substitutional Sc on Al sites at the Al3Sc(111)/TiN(111) interface (Ti-terminated TiN), 1 antisite/0.87 nm², 1:4 surface-cell match, twist angle 0°, strain in TiN of -3.4% and -3.4% by RPBE (remark: not checked against measurements; an idealized interface, with no sites tried inside the TiN) -> E_seg,min (from a substitutional site in bulk Al3Sc, negative if bound) -0.06 eV
Mn substituting for Al at the Σ5 (210)[001] symmetric tilt grain boundary in L1_2-Al3Sc, replacing the most tightly squeezed aluminum atom, one solute atom for every 1.12 nm² by r²SCAN (remark: not checked against measurements) -> impurity segregation energy with respect to a substitutional lattice site in bulk Al3Sc (negative if bound) -0.20 eV
Si substituting for Al at the coincidence interface of Al3Sc(111) with Ru(0001), substituting for Al 1.1 Å from the interface plane, one solute atom per 0.87 nm², matched at 3:13 surface cells, rotated by 16.1°, Ru strained by 2.7% and 2.7% by r²SCAN (remark: not checked against measurements; an idealized interface, with no sites tried inside the Ru) -> impurity segregation energy with respect to a substitutional lattice site in bulk Al3Sc (negative if bound) -0.13 eV
Mn substituting for Al at the coincidence interface of Al3Sc(111) with O-terminated α-quartz SiO2(0001), substituting on the most compressed Al site, one solute atom per 0.87 nm², matched at 3:4 surface cells, rotated by 30°, SiO2 strained by 1.7% and 1.7% by r²SCAN (remark: not checked against measurements; an idealized interface, with no sites tried inside the SiO2; the partner has distorted; a lower structure may exist) -> impurity segregation energy with respect to a substitutional lattice site in bulk Al3Sc (negative if bound) -0.02 eV
Sc substituting for Al at the metastable form of the coincidence interface of Al3Sc(111) with N-terminated wurtzite AlN(000-1), one antisite atom per 1.16 nm², matched at 4:13 surface cells, rotated by 13.9°, AlN strained by 3.2% and 3.2% by r²SCAN (remark: not checked against measurements; an idealized interface, with no sites tried inside the AlN; the clean interface may be only metastable) -> E_seg,min (from a substitutional site in bulk Al3Sc, negative if bound) -2.02 eV